{"compound": "Ti2BiAs", "space_group": "R-3m", "system": "on the lattice of Zr2BiAs", "method": "HSE06 hybrid DFT", "elastic-constant Debye temperature TD [K]": 215.9}
{"compound": "CrAg4", "space_group": "P-1", "method": "PET-OMat-S (machine-learned potential)", "elastic-constant Debye temperature TD [K]": 228.7}
{"compound": "MgZn3S2Se2", "space_group": "Pmm2", "system": "on the lattice of CdZn3S2Se2", "method": "r2SCAN meta-GGA", "elastic-constant Debye temperature TD [K]": 308.7}
{"compound": "TiVF6", "space_group": "I4/mmm", "method": "PET-OMat-S (machine-learned potential)", "elastic-constant Debye temperature TD [K]": 494.5}
{"compound": "Mg2Al", "space_group": "Cmcm", "method": "SevenNet-l3i5 (machine-learned potential)", "elastic-constant Debye temperature TD [K]": 257.1}
{"compound": "Sn4Si7C", "space_group": "Pm", "method": "PET-OMAD-S (machine-learned potential)", "elastic-constant Debye temperature TD [K]": 335.4}
{"compound": "NaVF3", "space_group": "Imma", "method": "DFT (PBEsol)", "elastic-constant Debye temperature TD [K]": 352.8}
{"compound": "BaAg2", "space_group": "P6/mmm", "method": "SG4", "elastic-constant Debye temperature TD [K]": 169.7}
{"compound": "Ag7Ni", "space_group": "C2/m", "method": "r2SCAN meta-GGA", "elastic-constant Debye temperature TD [K]": 227.7}
{"compound": "TiZnIn2", "space_group": "P4/mmm", "method": "HSE03", "elastic-constant Debye temperature TD [K]": 326.4}
{"compound": "AgZn2AlTe4", "space_group": "I-42m", "method": "r2SCAN meta-GGA", "elastic-constant Debye temperature TD [K]": 212.7}
{"compound": "Cu2CdSiS2Se2", "space_group": "Fmm2", "method": "r2SCAN meta-GGA", "elastic-constant Debye temperature TD [K]": 291.1}
{"compound": "CdAlAsTe", "space_group": "R3m", "method": "DFT-LDA", "elastic-constant Debye temperature TD [K]": 241.9}
{"compound": "PbSiOSe2", "space_group": "P212121", "method": "HSE06 hybrid DFT", "elastic-constant Debye temperature TD [K]": 195.5}
{"compound": "Y3CoC4", "space_group": "C2/m", "system": "in the unit cell of Ca3CoC4", "method": "DFT (PBEsol)", "elastic-constant Debye temperature TD [K]": 353.1}
{"compound": "TaRh", "space_group": "Pmma", "method": "PET-OMAD-S (machine-learned potential)", "elastic-constant Debye temperature TD [K]": 301.1}
{"compound": "Nb3Ru5Ir4", "space_group": "Pmmm", "method": "r2SCAN meta-GGA", "elastic-constant Debye temperature TD [K]": 455.1}
{"compound": "Sb6MoO12", "space_group": "R-3", "method": "DFT (PBEsol)", "elastic-constant Debye temperature TD [K]": 234.0}
{"compound": "MoRuCo", "space_group": "P2_1/m", "method": "DFT (PBEsol)", "elastic-constant Debye temperature TD [K]": 499.4}
{"compound": "In3GaP3Sb", "space_group": "Cm", "method": "PET-OMAD-S (machine-learned potential)", "elastic-constant Debye temperature TD [K]": 257.3}
{"compound": "TaNi3", "space_group": "Pmmn", "method": "DFT (PBEsol)", "elastic-constant Debye temperature TD [K]": 399.7}
{"compound": "RuPd4PtSi3", "space_group": "Amm2", "method": "DFT (PBEsol)", "elastic-constant Debye temperature TD [K]": 339.3}
{"compound": "Na2ScInCl6", "space_group": "R3", "system": "R3-type order, 50% pairs of dissimilar atoms", "method": "SevenNet-0 (machine-learned potential)", "elastic-constant Debye temperature TD [K]": 186.5}
{"compound": "RuW3Ni2Cu2Al8", "space_group": "Fmmm", "method": "r2SCAN meta-GGA", "elastic-constant Debye temperature TD [K]": 390.6}
{"compound": "Sr2BiNbO6", "space_group": "C2/m", "system": "in the unit cell of Ba2BiNbO6", "method": "r2SCAN meta-GGA", "elastic-constant Debye temperature TD [K]": 351.5}
{"compound": "EuMg5", "space_group": "F-43m", "method": "MACE-MPA-0 (machine-learned potential)", "elastic-constant Debye temperature TD [K]": 241.0}
{"compound": "Nb4WCr3N4", "space_group": "Amm2", "method": "DFT (PBEsol)", "elastic-constant Debye temperature TD [K]": 639.3}
{"compound": "Cd2NiC10N4O8H14Cl4", "space_group": "P-1", "method": "HSE06 hybrid DFT", "elastic-constant Debye temperature TD [K]": 270.3}
{"compound": "MnPt7", "space_group": "R-3m", "method": "PET-OMat-S (machine-learned potential)", "elastic-constant Debye temperature TD [K]": 234.1}
{"compound": "ZnGaSnSb3", "space_group": "Imm2", "method": "r2SCAN meta-GGA", "elastic-constant Debye temperature TD [K]": 236.9}
{"compound": "Sc2Ge2O7", "space_group": "C2/m", "system": "pressure: 9 GPa", "method": "DFT (PBEsol)", "elastic-constant Debye temperature TD [K]": 512.4}
{"compound": "Ba4AsTe2I", "space_group": "I4/mmm", "method": "DFT (PBEsol)", "elastic-constant Debye temperature TD [K]": 173.3}